hydrogen-terminated silicon (100) (2×1, one hydrogen per dimer atom) compared to amorphous SiO2 with 4.1 OH groups per square nanometer, initial uptake of SiHCl3 with no inhibitor, at 10 Pa precursor; transition-state theory on optB88-vdW//r²SCAN+rVV10 (no better than guessing on published processes) (remark: r2SCAN+rVV10 missed its lab check on sticking probabilities; first steps on ideal surfaces, not a film's selectivity; one patch of a glass that a learned potential made; the limits are for a further step that takes 1 s or no time; the slab has a lower form; this approach missed its lab check on selectivity); lower limit of log10 of the uptake rate on H-terminated Si over that on SiO2 (400 °C): -7.8; lower limit of log10 of the uptake rate on H-terminated Si over that on SiO2 (500 °C): -6.5; lower limit of log10 of the uptake rate on H-terminated Si over that on SiO2 (600 °C): -5.5; upper limit of log10 of the uptake rate on H-terminated Si over that on SiO2 (400 °C): -5.5; upper limit of log10 of the uptake rate on H-terminated Si over that on SiO2 (500 °C): -4.5; upper limit of log10 of the uptake rate on H-terminated Si over that on SiO2 (600 °C): -3.7